DFT results

With PBEsol on HSE06 geometries, we obtain for Ba_Hf-W_Hf in monoclinic hafnium oxide (charge +1, spin 1/2, about C1 symmetry, nucleus: W with 7 O at 1.79 to 2.25 Å, part of the defect, 4.68 Å from the atom with the most spin) (remark: a lower, rearranged state exists) a net spin on the atom (in its Voronoi cell) of 0.000 electrons.
Calculations on the band of the O-H stretch of hydrogen-bonded OH bonded to Si (the higher in wavenumber of 2 such; one mode per cell) at the reacting site before the step O-H* + O-MoCl4* → (O)2MoCl3* + HCl (earlier: MoCl5 binds at O-H and loses Cl as HCl) on a-SiO2 surface at a coverage of 4.1 OH/nm² (1.5 nm² cell) with r2SCAN+rVV10 (remark: such values missed their lab check in r2SCAN+rVV10; one small patch, and a learned potential made the glass; rough for a hydrogen-bonded group) yield an anharmonic wavenumber (Morse estimate) of 3485 cm-1.